Simulation summary

HSE06 hybrid DFT predicts that MgHgO2 in R-3m has a calculated direct band gap of 3.68 eV and a bandgap calculated with spin–orbit coupling (SOC) of 3.10 eV. HSE06 hybrid DFT gives sphalerite (ZnS) a calculated direct band gap of 3.38 eV. Experiment gives it a band gap of 3.6 eV (sphalerite). HSEsol gives monoclinic Cs3P2 in C2/c a calculated direct band gap of 0.36 eV, a calculated density of 4.15 g/cm³ and an energy above the lowest-energy combination of other phases of 20 meV/atom. HSEsol gives monoclinic HgPb2O2Cl2 in C2/m a calculated direct band gap of 3.39 eV, a calculated density of 7.92 g/cm³ and an energy above the lowest-energy combination of other phases of -44 meV/atom. HSE06 hybrid DFT predicts that trigonal HfGe2O6 in P-31m has a calculated direct band gap of 6.05 eV. HSE06 hybrid DFT predicts that monoclinic V5TlSe8 in Cm has a calculated direct band gap of 0.90 eV and a bandgap calculated with spin–orbit coupling (SOC) of 0.82 eV. HSE06 hybrid DFT gives zinc-blende GaAs in F-43m a calculated direct band gap of 1.36 eV. When it is measured, the band gap is 1.43 eV (bulk). HSE06 hybrid DFT predicts that tetragonal In2AgAsTe2 in I-4m2 has a calculated direct band gap of 0.49 eV, a bandgap calculated with spin–orbit coupling (SOC) of 0.30 eV, a calculated density of 5.75 g/cm³ and an energy above the lowest-energy combination of other phases of 13 meV/atom.